With vdW-DF2, we obtain for SiH2(NEt2)2 adsorbed on TiN(111), with a full layer of O in the places of the next N (coverage 0.68 per nm², intact) (remark: an idealized termination; at best metastable, as a reacted form is lower in r2SCAN+rVV10; a bond of the surface opens) a shortest N(adsorbate)-Ti(surface) bond length of 2.18 Å.